Ga2AlN2P in Imm2 by optB88-vdW (remark: doubtful: it includes the strain energy of another functional's geometry) → formation enthalpy -0.70 eV atom⁻¹
Ca2 Mg1 S3 in P$\bar{3}$m1 by DFT-PBEsol → formation enthalpy -1.95 eV atom⁻¹